[hybrid DFT (HSE06)] orthorhombic MgN2Si (#33): longest Mg–neighbour distance in the first coordination sphere = 2.120 angstrom